With PBE, we obtain for YGaAlN3 in Cm, monoclinic a CBM effective mass of 0.69 m₀. Calculations on gamma-Ge3N4 in Fd-3m with PET-OMat-S (machine-learned potential) yield a formation energy per atom of 0.00 eV per atom. Experimentally, Ge3N4 (phase not stated) has a formation enthalpy of -15.7 kcal/mol (298 K).